Calculated properties

Q: What does PBEsol+DMFT give for Mn5B2Ge (Fmmm, #69)?
A: The largest persistent d-electron local moment in the paramagnet is 1.727 Bohr magnetons and the highest instantaneous on-site magnetic moment of the d electrons is 2.547 Bohr magnetons.

Task: estimate the DFT (PBEsol) result for the (0001) surface of Fe3Ir (R-3m) (4.3 Å film).
Answer: magnetic moment per atom 2.30 μ_B/atom

Task: estimate the DFT (PBEsol) result for Fr2NiH4 (I4/mmm, #139).
Answer: electron effective mass m* 0.50 m₀

Task: estimate the DFT (PBEsol) result for Ga substituting for Ni in Ni2SiO4 (Fd-3m) (1 in 16).
Answer: total spin moment ms of the cell 29 Bohr magnetons and largest local magnetic moment (spin contribution) 1.555 Bohr magnetons

Task: estimate the HSE06 hybrid DFT result for SiC2N4 (Pn-3m, #224).
Answer: unit cell dimension a 6.635 Å, volumetric mass density 1.229 g/cm3, average distance from each atom to its closest neighbor 1.267 Å and mean separation ⟨d⟩ between silicon and its 4 closest neighbors 1.674 Å

Task: estimate the DFT (PBEsol) result for Cr5BSi3 (P63/mcm).
Answer: unit cell dimension a 6.943 Å and unit-cell edge length c 4.634 Å
Experimentally, Cr5BSi3 (P63/mcm) has a = 7.06, c = 4.73 Å (D8_8, approximate composition).

Q: What does r2SCAN meta-GGA give for a neutral Ti vacancy (next to 10 Si, 2 Ti and 2 W) in Ti3WGeSi7 (P2) (36-atom cell)?
A: The mean radial shift ⟨Δr⟩ of the defect's first neighbours (negative if inward) is -0.033 Å and the maximum host-atom displacement Δr_max is 0.171 Å.

Q: What does DFT-LDA give for the (100) surface of Ca2Pb (Pnma) (14.7 Å film)?
A: The electron affinity is 2.57 eV.